Computed values

formula; theory; remark; result
Li2Te(110) on a CdTe(110) substrate; r²SCAN+rVV10; -; "ideal work of separation (W_sep) 0.74 J m⁻²; shortest interfacial contact distance 2.78 Å; interface dipole Δ -0.53 eV"
Mo2C(101) on a BaZnO2(10-10) substrate; r²SCAN+rVV10; this method failed a lab check: work of separation; ideal work of separation (W_sep) 3.04 J m⁻²